DFT results

r2SCAN+rVV10 run on YInTe2 [Pmmn] finished: E_f = -1.10 eV/atom
r2SCAN+rVV10 run on monoclinic Rb2CeU2Se6 (rubidium cerium uranium selenide) [C2/m, no. 12] finished: E_f = -1.74 eV/atom
r2SCAN+rVV10 run on monoclinic K3La2USe6 (potassium lanthanum uranium selenide) [C2/m, no. 12] finished: E_f = -1.94 eV/atom
r²SCAN run on cubic intermetallic Zr6Au16Al7 [Fm-3m, no. 225] finished: E_f = -0.59 eV/atom
r²SCAN run on BaSr2BiO6 [P21/c] finished: E_f = -2.14 eV/atom
r²SCAN run on hexagonal intermetallic Ba5InGa5 [P-6m2, no. 187] finished: E_f = -0.52 eV/atom
r²SCAN run on triclinic MgSb2O2(PO4)2 [P1, no. 1] finished: E_f = -2.06 eV/atom
r²SCAN run on orthorhombic intermetallic La3Pt3Zn [Cmcm, no. 63] finished: E_f = -1.08 eV/atom
r²SCAN run on YbRe3O12 [P63/m] finished: E_f = -2.06 eV/atom
r²SCAN run on rhombohedral intermetallic LaAg2Zn9 [R-3m, no. 166] finished: E_f = -0.17 eV/atom
r²SCAN run on tetragonal AgHg2F6 (silver mercury fluoride) [P42/mnm, no. 136] finished: E_f = -1.47 eV/atom
r²SCAN run on tetragonal CaScGe (calcium scandium germanide) [P4/nmm, no. 129] finished: E_f = -0.74 eV/atom
r2SCAN+rVV10 run on rhombohedral Cs5PtSb2 (cesium platinum antimonide) [R-3m, no. 166] finished: E_f = -0.53 eV/atom
r²SCAN run on orthorhombic intermetallic Y2Pd4Ga5 [Fmmm, no. 69] finished: E_f = -0.79 eV/atom
r2SCAN+rVV10 run on orthorhombic RbSm2Ag3Se5 (rubidium samarium silver selenide) [Cmcm, no. 63] finished: E_f = -1.31 eV/atom
r²SCAN run on Ti3Ni2IrGa3 [P-62m] finished: E_f = -0.62 eV/atom
r²SCAN run on tetragonal CaY2InO (calcium yttrium indium oxide) [P4/mmm, no. 123] finished: E_f = -1.59 eV/atom
r²SCAN run on monoclinic CaLa3C (calcium lanthanum carbide) [P21/c, no. 14] finished: E_f = -0.08 eV/atom
r²SCAN run on tetragonal CoGe2 (cobalt germanide) [I4/mcm, no. 140] finished: E_f = 0.06 eV/atom
r²SCAN run on tetragonal intermetallic ScPd2In4 [P4/mmm, no. 123] finished: E_f = -0.58 eV/atom
r2SCAN+rVV10 run on orthorhombic TlInI2 (thallium indium iodide) [Amm2, no. 38] finished: E_f = -0.62 eV/atom
r²SCAN run on Rb3H3As2O8 [P1] finished: E_f = -1.58 eV/atom
r²SCAN run on tetragonal CePm2PN5 [I4/mcm, no. 140] finished: E_f = -1.47 eV/atom
r²SCAN run on WFeIr2 [Pmmm] finished: E_f = -0.23 eV/atom